cluster of 3 Ir atoms on the 2×1-reconstructed Ge(100) surface with one H adsorbed on each dimer atom, lowest-energy structure found, surface reactions included | DFT-PBEsol (remark: the same calculation in r2SCAN+rVV10 missed its lab check; it reacts with the surface, and a lower structure may well be missing) | energy per atom to break the cluster up completely into isolated adatoms on the surface 0.89 eV | energy per atom above the bulk-metal reference 1.27 eV | energy released per atom on forming the adsorbed cluster from free gas-phase atoms (positive if exothermic) 7.11 eV
defect complex of an oxygen vacancy and an added fluorine atom near the a-SiO$_2$/a-InGaZnO$_4$ heterointerface (model 2), z = 0.5 Å into amorphous InGaZnO$_4$, with z = 0 at interface 1 | DFT-HSE06 (remark: one site in one model; includes a wider rearrangement of the stack; a lower structure may be missing; not checked against measurements) | binding energy of F relative to a free F atom (positive if bound), Fermi level at the VBM of amorphous InGaZnO$_4$ 3.12 eV | binding energy with respect to atomic F (positive = exothermic binding) at E$_F$ = E$_V$ + E$_g$/2 of amorphous InGaZnO$_4$ 4.43 eV | dissociation energy for release of a free F atom, E$_F$ = E$_{CBM}$ of a-InGaZnO$_4$ 5.74 eV
Mo (Im-3m), interstitial B, most stable site, B next to 6 Mo, B taken from B2H6 with release of H2 | PBEsol on rescaled r²SCAN geometries (remark: the same calculation in r2SCAN missed its lab check on heats of solution) | heat of solution without zero-point correction 1.72 eV | E$_{sol}$ incl. r2SCAN ZPE 1.42 eV
bare Ru(0001) slab, reaction [C2H5O]* + Hf(OtBu)4 → OtBu* + [C2H5O]Hf(OtBu)3 (Hf(OtBu)4 = tetrakis(tert-butoxo)hafnium) at a full inhibitor layer of ethanol (bound by EtOH → C2H5O* + ½ H2; 5.7 per nm²), 1.57 nm² surface unit cell, gas-phase pressure of 10 Pa | transition-state theory on optB88-vdW//r²SCAN+rVV10 (remark: not checked against measurements; from a constrained structure, not a true saddle; the final products' energy is unknown; with estimated vibrations) | log10 of the site-normalised net rate (s⁻¹) at 150 °C, parallel reactions not considered -37.0 | log10 of the site-normalised net rate (s⁻¹) at 250 °C, parallel reactions not considered -31.0 | log10 of the site-normalised net rate (s⁻¹) at 350 °C, parallel reactions not considered -26.8
cubic AlSb (F$\bar{4}$3m, no. 216), tin substituting for aluminum (Sn$_{Al}$) | DD-RSH-CAM (remark: a lower state may be missing; a charge may not be stable; this method missed its lab check on levels) | ZPL energy for hole capture by the 0 charge state 1.49 eV | reorganization energy for hole capture by the q = 0 defect 0.15 eV | mean phonon energy ħω for hole capture at q = 0 28 meV | lower bound on the HR factor for hole capture at charge 0 5.2 | crossing-point barrier for nonradiative multiphonon hole capture by the center in charge state 0 3.13 eV | E$_{em}$ (radiative h⁺ capture, initial charge 0) 1.35 eV
wz-AlN containing Mg and Hf at overall cation-site fractions of 12.5% and 12.5%, with the dopants filling consecutive (0001) cation layers in turn, σ = 0, Al$_{36}$Mg$_6$Hf$_6$N$_{48}$ supercell | r²SCAN+rVV10 | ε$_{11}$^S (static, ⊥ c) 8.73 | static dielectric constant along c at fixed strain 9.68
cubic GaAs (F$\bar{4}$3m, no. 216), O substituting for As at the Ga core of a 30° Shockley partial, Burgers vector 1/6⟨112⟩, line along ⟨110⟩, glide plane (111), core structure: glide set, with its core atoms paired along the line, one defect per 16.0 Å of line | DFT-r2SCAN | shortest interatomic distance from O in the bulk crystal (charge state +1) 2.01 Å | Löwdin atomic charge on O in the bulk (q = +1) -0.67 e
amorphous In-Ga-O with In:Ga = 1:5, Ga atom (bonded to 4 O; 2.43 Å from the defect) at interstitial H (charge +1; as a hydroxyl; nearest metals Ga at 2.4 Å, Ga at 2.6 Å, In at 2.7 Å, Ga at 2.9 Å and Ga at 3.6 Å) | HSE06 on r²SCAN geometries (remark: such values missed their lab check; a learned potential made the glass) | ⁷¹Ga quadrupole coupling constant (C_Q) -22.5 MHz